Simulation summary

HSE06 hybrid DFT gives RbMn3(CO3)4 (#155) a theoretical Eg of 0.0 eV. HSE06 hybrid DFT predicts that Ca3AsP2 (#189) has a theoretical Eg of 0.9 eV. HSE06 hybrid DFT predicts that CsKPdH4 (#119) has a theoretical Eg of 3.7 eV. HSE06 hybrid DFT gives EuHAt (#129) a theoretical Eg of 2.4 eV. HSE06 hybrid DFT gives NaLi3Si6 (#62) a theoretical Eg of 0.5 eV. HSE06 hybrid DFT gives magnesium chromate(VI) (MgCrO4) (#63) a theoretical Eg of 3.8 eV. HSE06 hybrid DFT predicts that Gd2H4S (#166) has a theoretical Eg of 2.0 eV. r2SCAN meta-GGA predicts that Sc6FeS2 (#189) has a theoretical Eg of 0.0 eV. r2SCAN meta-GGA gives Ta3W (#166) a theoretical Eg of 0.0 eV. r2SCAN meta-GGA predicts that Sr4Pt (Pm-3m) has a theoretical Eg of 0.0 eV. HSE06 hybrid DFT gives LiSr4Si4N8F (#104) a theoretical Eg of 3.5 eV. r²SCAN+rVV10 gives PrH2Cl (#166) (remark: 4f levels left out) a theoretical Eg of 2.2 eV. HSE06 hybrid DFT gives Zr4Ru7P6 (#229) a theoretical Eg of 0.0 eV. HSE06 hybrid DFT gives C9H16B10N2 (#2) a theoretical Eg of 4.8 eV. HSE06 hybrid DFT predicts that gadolinium zirconate pyrochlore has a theoretical Eg of 4.6 eV. r2SCAN meta-GGA gives Cr3Mn (Immm) a theoretical Eg of 0.0 eV. HSE06 hybrid DFT predicts that LiSeF5 (#9) has a theoretical Eg of 7.2 eV. r²SCAN+U+rVV10 predicts that Tl2NiAs2O6 (#2) has a theoretical Eg of 2.3 eV. r²SCAN+rVV10 gives K2ThBr6 (P21/c) a theoretical Eg of 4.5 eV. HSE06 hybrid DFT predicts that Li3PaU2S6 (#12) has a theoretical Eg of 0.0 eV. GW (G₀W₀@r²SCAN) predicts that RbLiO (#62) has a theoretical Eg of 4.8 eV. HSE06 hybrid DFT predicts that Cs2HI (#166) has a theoretical Eg of 4.0 eV. HSE06 hybrid DFT predicts that K2RaF4 (#141) has a theoretical Eg of 7.6 eV. HSE06 hybrid DFT gives YHfIrO6 (#163) a theoretical Eg of 1.5 eV.